First-principles data

crystal; symmetry; system; functional; remark; result
Sc4PtGe3 (001) surface; Pmm2, orthorhombic; -; RPBE; -; adsorption energy of N by RPBE -0.45 eV
TiCrAs; P-62m; (11-21) surface; RPBE; -; adsorption energy of N by RPBE -1.74 eV
ScGe2; Cmcm; -; RPBE; −0.46 eV on another face; adsorption energy of N by RPBE -0.17 eV
BaAu (001) surface; Pnma, orthorhombic; -; RPBE; relaxed again to a volume 8% larger than its try's; adsorption energy of N by RPBE 0.38 eV
Th3SiBi2 (010) surface; Fddd, orthorhombic; -; RPBE; -; adsorption energy of N by RPBE -1.58 eV
PmIr2P2; P4/nmm, tetragonal; -; RPBE; −0.26 eV and −0.18 eV on other faces; adsorption energy of N by RPBE 0.45 eV
Fe4Al3 (001) surface; I4/mmm, tetragonal; -; RPBE; -; adsorption energy of N by RPBE -0.04 eV
full-Heusler Ni2NbGa (110) surface; -; -; RPBE; -; "adsorption energy of N by RPBE -1.77 eV; adsorption energy of O by RPBE -1.65 eV; adsorption energy of N less that of O by RPBE -0.124 eV"
BaFe2Si2 (001) surface; I4/mmm, tetragonal; slab: large; RPBE; -; adsorption energy of N by RPBE 0.04 eV
LaRhH (010) surface; Cmcm, orthorhombic; -; RPBE; -; adsorption energy of N by RPBE -0.23 eV
NiAs-type niobium monosulfide (10-10) surface; P63/mmc, hexagonal; -; RPBE; -; adsorption energy of N by RPBE -0.27 eV
NdCo2Ga3; Cmcm; (100) surface; RPBE; relaxed again to a c axis 7% longer than its try's; adsorption energy of N by RPBE -0.81 eV